Computed values

amorphous SiO2 with 4.1 OH per nm², reaction [C6H5O3P]H* + Ru(EtCp)2 → [C6H5O3P]Ru(EtCp)* + EtCpH (Ru(EtCp)2 = bis(ethylcyclopentadienyl)ruthenium) at a full inhibitor layer of phenylphosphonic acid (bound by PhPO3H2 + OH* → PC6H6O3* + H2O; 3.4 per nm²), 1.45 nm² cell / r²SCAN+rVV10 (remark: not checked against measurements; one patch of a glass that a learned potential made; the slab has a lower form) / reaction energy from the separated reactants to the adsorbed products 0.49 eV / ΔEr for non-interacting reactants going to non-interacting products 1.30 eV
amorphous HfO2 surface bearing 6.7 OH groups per nm², tetrakis(dimethylamido)hafnium adsorbed on a full inhibitor layer of (dimethylamino)dimethyl(3,3,3-trifluoropropyl)silane (bound by SiMe2(C2H4CF3)(NMe2) + H* → SiC5H10F3* + C2H7N; 1.7 per nm²), surface cell area 1.19 nm² / rev-vdW-DF2//r²SCAN+rVV10 (remark: not checked against measurements; one patch of a glass that a learned potential made) / molecular E_ads, negative for exothermic adsorption -0.65 eV
bare TiN(100), bis(ethylcyclopentadienyl)ruthenium adsorbed on a full inhibitor layer of imidazole (bound by imidazole → C3H3N2* + ½ H2; 3.9 per nm²), less one molecule per cell,, 1.78 nm² cell / transition-state theory on rev-vdW-DF2//r²SCAN+rVV10 (remark: not checked against measurements; the inhibitors move aside, over an unknown barrier; with estimated vibrations) / Arrhenius E_des for intact molecular desorption at 250 °C 1.27 eV / log10(k_des/s⁻¹) for molecular desorption at 150 °C 2.7 / log10(k_des/s⁻¹) for molecular desorption at 250 °C 5.6 / log10(k_des/s⁻¹) for molecular desorption at 350 °C 7.6
bare W(110), reaction HfCl4 → HfCl3* + Cl* at a full inhibitor layer of phenylphosphonic acid (bound by PhPO3H2 → PC6H6O3* + ½ H2; 2.0 per nm²), 1.48 nm² cell / r²SCAN+rVV10 / TS bond length of the reacting Hf–Cl pair 3.42 Å / TS bond length of the reacting Cl–W pair 2.42 Å
bare Ru(0001) slab, reaction RuO4 → RuO3* + O* at a full inhibitor layer of (dimethylamino)dimethyl(octyl)silane (bound by SiMe2(nOct)(NMe2) → SiC12H28N* + ½ H2; 1.9 per nm²), less one molecule per cell,, 1.57 nm² surface unit cell, gas-phase pressure of 10 Pa / transition-state theory on rev-vdW-DF2//r²SCAN+rVV10 (remark: not checked against measurements; its electronic state is in doubt; the reference layer relaxed to a lower form; with estimated vibrations) / log10 of the site-normalized net reaction rate in s⁻¹ at 150 °C, with competing channels neglected 4.3 / log10 of the site-normalized net reaction rate in s⁻¹ at 250 °C, with competing channels neglected 4.3 / log10 of the site-normalized net reaction rate in s⁻¹ at 350 °C, with competing channels neglected 4.2
bare Cu(111), reaction [C6H6O3P]* + HfCl4 → Cl* + [C6H6O3P]HfCl3* at a full inhibitor layer of phenylphosphonic acid (bound by PhPO3H2 → PC6H6O3* + ½ H2; 4.7 per nm²), 1.48 nm² cell, gas at 10 Pa / transition-state theory on optB88-vdW//r²SCAN+rVV10 (remark: not checked against measurements; a higher saddle may lie on the way; from a constrained structure, not a true saddle; includes a rearrangement of the surface; with estimated vibrations) / Arrhenius Ea of the reaction from the adsorbed state at 250 °C 1.29 eV / log10(k/s⁻¹) from the adsorbed state at 250 °C 0.3 / log kb (base 10, backward reaction, s⁻¹) at 250 °C 8.6 / base-10 logarithm of the per-site forward rate in s⁻¹ at 250 °C, assuming no reverse reaction -8.2